Compound; Symmetry; Case; Theory; Remark; Result
orthorhombic LaTaO4; -; Ta-site Ir (Ir_Ta), 1 out of 4; vdW-DF-C09; -; "net μ_spin per cell 2 μ_B; largest atomic spin magnetic moment 0.990 μ_B"
LiLuSTe; P3m1; I substituting for Te, 1 in 9; AM05; doubtful: the moment doesn't fit the electron count, so bands are partly filled on this k-mesh; "net μ_spin per cell 0.623 μ_B; largest atomic spin magnetic moment 0.035 μ_B"
trigonal Rb3NaBe2F8; P-3m1; neutral vacancy on the F sublattice (V_F) (5-fold site), calculated in a cell of 28 atoms; r2SCAN+D4; -; "net μ_spin per cell 1 μ_B; largest atomic spin magnetic moment 0.051 μ_B"
rhombohedral SrLa2ZrO6; R3; O-site N (N_O) (next to 1 Zr), N doping level: 16.7%; optB88-vdW+SOC; -; "net μ_spin per cell 0.998 μ_B; largest atomic spin magnetic moment 0.506 μ_B; highest atom-resolved orbital moment m_L in absolute value 0.003 μ_B"
high-pressure δ-V2O5; -; O-site N (N_O) (site 1 of 3), N doping level: 3.33%; DFT-PBEsol; doubtful: the cell isn't fully relaxed; "net μ_spin per cell 1 μ_B; largest atomic spin magnetic moment 0.535 μ_B"
tetragonal Cd4MnS4Se; I-4; S-site P (P_S), P doping level: 25%; DFT (LDA); -; "net μ_spin per cell 4 μ_B; largest atomic spin magnetic moment 3.458 μ_B"
trigonal HfSnS4; P3m1; Hf-site Nb (Nb_Hf) (site 1 of 2), 1 out of 6; vdW-DF-cx; doubtful: the moment doesn't fit the electron count, so bands are partly filled on this k-mesh; "net μ_spin per cell 0.624 μ_B; largest atomic spin magnetic moment 0.364 μ_B"
monoclinic LiCoPO4; C2/c; neutral P antisite on the Li site (P_Li), calculated in a cell of 42 atoms; DFT-r2SCAN; -; "net μ_spin per cell 18 μ_B; largest atomic spin magnetic moment 2.663 μ_B"
monoclinic In4GaAl3P8; Cm; neutral vacancy on the In sublattice (V_In) (site 3 of 3), calculated in a cell of 32 atoms; r2SCAN+rVV10; doubtful; net μ_spin per cell 1 μ_B
monoclinic AgNCO; P21/m; N-site Ge (Ge_N), 1 out of 8; rVV10; -; "net μ_spin per cell 1 μ_B; largest atomic spin magnetic moment 0.084 μ_B"
tetragonal Cs2US4; I4/mmm; U-site Ta (Ta_U), 1 out of 5; PBEsol+U; doubtful; "net μ_spin per cell 0.260 μ_B; largest atomic spin magnetic moment 0.024 μ_B"
tetragonal Ni2CuAl3; P4/mmm; Cu-site Mn (Mn_Cu), 1 out of 4; DFT-HSE06; doubtful; net μ_spin per cell 4.21 μ_B
cubic TiMnRuAl; F-43m; Mn-site Mo (Mo_Mn), 1 out of 8; optPBE-vdW; doubtful; net μ_spin per cell 16.41 μ_B
orthorhombic Li3NpO4; Fmmm; Li-site Ca (Ca_Li) (site 1 of 3), 1 out of 12; DFT-PBEsol; -; "net μ_spin per cell 9 μ_B; largest atomic spin magnetic moment 1.874 μ_B"
monoclinic CaMgAsO4F; C2/c; O-site P (P_O) (3-fold site), P doping level: 12.5%; DFT-r2SCAN; -; "net μ_spin per cell 1 μ_B; largest atomic spin magnetic moment 0.406 μ_B"
rhombohedral SrBi2SnO6; R3; neutral vacancy on the Bi sublattice (V_Bi) (site 1 of 2), calculated in a cell of 30 atoms; DD-RSH-CAM; doubtful; net μ_spin per cell 1 μ_B